When hexagonal K5CuAs2 (P6_3/mmc) is calculated with r2SCAN+rVV10, the exothermicity of the O2 uptake reaction is 6.97 eV per molecule and the gravimetric O2 uptake in the first step is 11.7 %.
We ran r2SCAN+U on triclinic Gd5Cr3O12 (P-1) and found that its magnetization M is 0.20 Bohr magnetons per atom.
We ran HSE06 on LuGaO2 (P63/mmc) and found that its computed band gap is 2.23 eV.
We ran G0W0 from r2SCAN, before the exciton on NaSH (P21/m) and found that its computed G0W0 band gap without excitonic effects is 5.81 eV.
When Sr(OH)2 (Cm) is calculated with r2SCAN+rVV10, the magnetization M is 0.00 Bohr magnetons per atom.
We ran r²SCAN on tetragonal Li2Mg (I4/mmm) and found that its mass density is 1.04 g/cm³, its energy relative to competing phases is 2 meV atom⁻¹, its E_coh per atom is 1.66 eV/atom and its Fermi-level density of states is 0.47 per eV per atom.
We ran r²SCAN on monoclinic CuFeO(PO4) (C2/c) and found that its mass density is 4.35 g/cm³ and its E_coh per atom is 5.03 eV/atom.
When monoclinic RbMnF4 (C2/m) is calculated with r2SCAN+U, the mass density is 3.78 g/cm³ and the energy relative to competing phases is 13 meV atom⁻¹.